Computed values

monoclinic Y2ZnGe2 (C2/m, #12); r2SCAN meta-GGA; atomic volume 21.0 A^3/atom
CsBaErO3 (Cmcm); r2SCAN meta-GGA; atomic volume 21.7 A^3/atom
orthorhombic CaZn3In (Cmme, #67); r2SCAN meta-GGA; atomic volume 20.4 A^3/atom
orthorhombic BaPd6Ag6 (Immm, #71); r2SCAN meta-GGA; atomic volume 18.2 A^3/atom